Calculated properties

We ran SevenNet-0 (machine-learned potential) on Ti6SnPb (F4132) and found that its cell volume per atom is 18.2 A^3/atom.
We ran MACE-MPA-0 (machine-learned potential) on the (110) facet of NiAsO4 (I41md) (13.2 Å film) and found that its specific surface energy is 0.73 J/m^2.
We ran GGA-PBEsol on ordered Mo0.5W0.5Co2Ni (Cmmm) and found that its calculated VBM–CBM gap is 0.00 eV.
When a sheet of Ga2TeS (P63mc) (2 layers) is calculated with LDA (remark: doubtful), the EA is 4.08 eV.
When the (100) facet of ZrNi5B2 (Immm) (8.4 Å film) is calculated with PET-OMat-S (machine-learned potential), the specific surface energy is 2.33 J/m^2.
When LuRhSn (P-62m) is calculated with r2SCAN+SOC, the D(E) averaged from about 0.2 eV below to about 0.2 eV above E_F is 0.546 states/eV per atom.
When the (110) surface of PtAuAgZn (P4mm) (8.1 Å film) is calculated with GGA-PBEsol, the E_vac − E_F is 4.84 eV.
When a film with its surfaces parallel to the (100) planes of BaSr8Ca4 (about 7 Å thick (on the ordered crystal's own axes)) is calculated with r²SCAN, the D(E) averaged from about 0.2 eV below to about 0.2 eV above E_F is 1.249 states/eV per atom.
We ran HSE on Zr3Ti3Ge2P (P-62m) and found that its calculated VBM–CBM gap is 0.00 eV.
We ran HSE on Cr substituting for Ti in TiPdGe (P31m) (1 in 9) and found that its max. atomic spin moment m_s is 3.871 μ_B.
We ran HSE on a neutral Zr vacancy (next to 3 Se and 3 Te) in ZrPtSe2Te2 (P3m1) (36-atom cell, from the pure elements) (remark: doubtful: it includes the strain energy of another functional's geometry) and found that its energy of formation is 5.62 eV.
When Au7Zn2Ga2 (Imm2) is calculated with r2SCAN+SOC (remark: doubtful: it includes the strain energy of another functional's geometry), the formation energy is -0.12 eV per atom.
We ran r²SCAN on Hf5ZrSn2Ge (Amm2) and found that its calculated VBM–CBM gap is 0.00 eV.
We ran HSE on the (110) surface of Fe5Pt2PdNi2 (P4/mmm) (3.7 Å film) and found that its net magnetic moment μ is 1.92 μB per atom.
We ran LDA on the (100) surface of YIrZn (Cmcm) (4.1 Å film) (remark: doubtful: it includes the strain energy of another functional's geometry) and found that its specific surface energy is 1.92 J/m^2.
We ran GGA-PBEsol on Zn3HgSe2Te2 (Amm2) and found that its arithmetic mean of the Voigt and Reuss shear moduli is 21.40 GPa, its VRH-averaged elastic modulus E is 56.64 GPa, its ν_VRH is 0.324, its speed of sound (longitudinal, polycrystalline) is 3.608 km s⁻¹, its polycrystalline shear wave velocity is 1.843 km s⁻¹ and its Debye temperature (elastic) is 205.7 K.
When CsAgS3 (C2/c) is calculated with r2SCAN+D3(BJ), the cell volume per atom is 27.4 A^3/atom.
When K3NbO2SeS (Cm) is calculated with SCAN, the hole eff. mass (directional harmonic avg.) is 2.118 mₑ.
When Bi substituting for Pd in C11b Ti2Pd (1 in 9) is calculated with HSE, the D(E) averaged from about 0.4 eV below to about 0.4 eV above E_F is 0.495 states/eV per atom.
When Hg substituting for Al in Mn2CoAl (F-43m) (1 in 8) is calculated with r2SCAN+rVV10 (remark: doubtful: the run may have ended in a false, metastable or unconverged electronic or spin state), the net μ_spin per cell is 63 μ_B and the max. atomic spin moment m_s is 3.652 μ_B.
When a neutral Ge vacancy (site 3 of 4) in ordered Sn0.125Ge0.875 (P-4m2) (32-atom cell) is calculated with HSE, the calculated E_gap (HOMO-LUMO) is 0.000 eV.
When Rh3Sn (Pm-3m) is calculated with r²SCAN, the formation energy is -0.25 eV per atom.
When the (100) facet of Cr2Rh3Pt4 (C2/m) (8.1 Å film) is calculated with GGA-PBEsol (remark: not the ground state), the calculated VBM–CBM gap is 0.00 eV.
When the (100) facet of Pd2Au5Ag2 (C2/m) (8.5 Å film) is calculated with SCAN+rVV10, the D(E) averaged from about 0.2 eV below to about 0.2 eV above E_F is 0.263 states/eV per atom.